Q: What does r²SCAN+rVV10 give for a Mo atom (in Cl2MoO2; bonded to 2 Cl and 2 O, and to 3 Al of the surface) of reacted MoO2Cl2 (split into ClMo (on Al), 2 × O (on Al) and Cl (on Al)) on adsorbate-free Al (111) facet (θ = 0.91 nm⁻²) (remark: other products may be lower)?
A: The min. Mo-Cl bond distance is 2.28 angstrom, the longest Mo-Cl bond distance is 2.94 angstrom, the Mo–O bond length is 2.31 angstrom, the shortest adsorbate–surface Mo–Al distance is 2.46 angstrom, the longest adsorbate–surface Mo–Al bond is 2.69 angstrom and the perpendicular height above the outermost heavy atom of the adsorbate-free substrate is 1.8 angstrom.